Crystal  Symmetry  System  Method  Remark  Result
AlSb  F-43m  recoiling Sb atom, bonded to 4 Al, 144-atom cell at 0 K, kicked along [0.17 -1 0.01], 48° from pointing at a bonded neighbour, on a line that passes 1.8 Å from the Al atom 4.8 Å ahead, one trajectory after a recoil of 14.3 eV  r²SCAN molecular dynamics  -  residual Al vacancy count 0.00; residual Sb vacancy count 1; number of displaced atoms remaining (interstitial, off-site or antisite) 3; number of same-species replacements 0.00; final PKA displacement 4.5 Å
Al2O3  -  Al primary knock-on atom (PKA), corundum structure, bonded to 6 O, 190-atom cell at 0 K, kicked about 3° off [000-1], 61° from pointing at a bonded neighbour, on a line that passes 0.2 Å from the Al atom 3.8 Å ahead, one trajectory after a recoil of 15.7 eV  r²SCAN molecular dynamics  an atom ends near the limit at which its site counts as vacant  residual Al vacancy count 0.00; residual O vacancy count 0.00